Calculated properties

PET-OMat-S+D3(BJ) (machine-learned potential) predicts that lanthanum fluoride (P63/m) has a c44 of 33.13 GPa, a VRH Poisson's ratio of 0.341, a polycrystalline longitudinal sound velocity of 3.843 km s⁻¹, a S-wave velocity of the polycrystalline material of 1.887 km s⁻¹ and a θ_D from the mean sound velocity of 248.3 K. Experimentally, LaF3 (P-3c1) has a Poisson's ratio of 0.32. Experimentally, LaF3 (hexagonal, P-3c1) has a Debye temperature of 392 K. MACE-MPA-0+D3(BJ) (machine-learned potential) predicts that SrRhO6Br (P312) has a V/N of 14.2 A^3/atom. SevenNet-l3i5 (machine-learned potential) gives SrLaZn2Si2 (P-3m1) a c44 of 22.56 GPa, a VRH Poisson's ratio of 0.297, a polycrystalline longitudinal sound velocity of 4.347 km s⁻¹, a S-wave velocity of the polycrystalline material of 2.336 km s⁻¹ and a θ_D from the mean sound velocity of 271.3 K. r2SCAN+rVV10 gives FeGe2F6 (P-1) (-3% biaxial strain in the (001) plane) a V/N of 14.6 A^3/atom.